r²SCAN predicts that Ge2SiN4 (10-10) (#148) has an ionization potential (IP) of 5.42 eV.